{"formula": "hafnium iron boride HfFeB4", "sg": "Cmmm", "xc": "GGA-PBEsol", "remark": "without LO-TO splitting", "maximum zone-center phonon frequency (no LO-TO splitting) [cm-1]": 1019}
{"formula": "BaCdOPo", "sg": "P63mc", "xc": "PET-MAD-S 1.6 (machine-learned potential)", "remark": "without LO-TO splitting", "maximum zone-center phonon frequency (no LO-TO splitting) [cm-1]": 489}
{"formula": "sodium yttrium thallium chloride NaYTl2Cl6", "sg": "R-3", "xc": "PET-OMat-S (machine-learned potential)", "remark": "without LO-TO splitting", "maximum zone-center phonon frequency (no LO-TO splitting) [cm-1]": 261}
{"formula": "Au3Ag4In2", "sg": "C2/m", "xc": "PET-OMat-S (machine-learned potential)", "remark": "without LO-TO splitting", "maximum zone-center phonon frequency (no LO-TO splitting) [cm-1]": 130}
{"formula": "intermetallic Mg3Y3Pd2Au", "sg": "P-62m", "xc": "GGA-PBEsol", "remark": "without LO-TO splitting", "maximum zone-center phonon frequency (no LO-TO splitting) [cm-1]": 276}
{"formula": "intermetallic V11Mo", "sg": "Immm", "xc": "GGA-PBEsol", "remark": "without LO-TO splitting", "maximum zone-center phonon frequency (no LO-TO splitting) [cm-1]": 282}
{"formula": "Fe2PdNi", "sg": "I4/mmm", "xc": "EAM (force field)", "remark": "without LO-TO splitting", "maximum zone-center phonon frequency (no LO-TO splitting) [cm-1]": 257}
{"formula": "TaWCN", "sg": "P-6m2", "xc": "PET-OMAD-S (machine-learned potential)", "remark": "without LO-TO splitting", "maximum zone-center phonon frequency (no LO-TO splitting) [cm-1]": 731}
{"formula": "Sc5GeS5", "sg": "C2/m", "xc": "GGA-PBEsol", "remark": "without LO-TO splitting", "maximum zone-center phonon frequency (no LO-TO splitting) [cm-1]": 320}
{"formula": "intermetallic VRuCoGa", "sg": "F-43m", "xc": "MACE-MPA-0 (machine-learned potential)", "remark": "without LO-TO splitting", "maximum zone-center phonon frequency (no LO-TO splitting) [cm-1]": 235}
{"formula": "lithium ruthenium oxide LiRuO3", "sg": "R3c", "xc": "GGA-PBEsol", "remark": "without LO-TO splitting", "maximum zone-center phonon frequency (no LO-TO splitting) [cm-1]": 699}
{"formula": "hafnium palladium silicide HfPdSi", "sg": "P21/m", "xc": "MACE-MPA-0 (machine-learned potential)", "remark": "without LO-TO splitting", "maximum zone-center phonon frequency (no LO-TO splitting) [cm-1]": 343}
{"formula": "iron boride Fe3B2", "sg": "P4/mbm", "xc": "r²SCAN", "remark": "doubtful; without LO-TO splitting", "maximum zone-center phonon frequency (no LO-TO splitting) [cm-1]": 735}
{"formula": "intermetallic Mg5Pt6Al", "sg": "Immm", "xc": "SevenNet-0 (machine-learned potential)", "remark": "without LO-TO splitting", "maximum zone-center phonon frequency (no LO-TO splitting) [cm-1]": 311}
{"formula": "SrAuZn3", "sg": "I4mm", "xc": "PET-OMat-S (machine-learned potential)", "remark": "without LO-TO splitting", "maximum zone-center phonon frequency (no LO-TO splitting) [cm-1]": 166}
{"formula": "NiO2F", "sg": "C2221", "xc": "SevenNet-0 (machine-learned potential)", "remark": "without LO-TO splitting", "maximum zone-center phonon frequency (no LO-TO splitting) [cm-1]": 1006}